Calculated properties

methyl-functionalized amorphous SiO2 (model of SiOCH) with 2.8 Si-CH3/nm² and 1.4 OH/nm², reaction [C5H9O2]* + Ru(tmm)(CO)3 → [C5H9O2]Ru(tmm)(CO)2* + CO (Ru(tmm)(CO)3 = tricarbonyl(trimethylenemethane)ruthenium) at a full inhibitor layer of pivalic acid (bound by tBuCOOH + OH* → C5H9O2* + H2O; 0.7 per nm²), supercell area of 1.45 nm²; r2SCAN+rVV10 (remark: an unconfirmed saddle; one patch of a glass that a learned potential made; the slab may have a lower form); Bader charge of the reacting O atom at the transition state: -1.22 e; Bader charge of the reacting Ru atom at the transition state: 0.86 e; Bader charge of the reacting C atom at the transition state: 1.18 e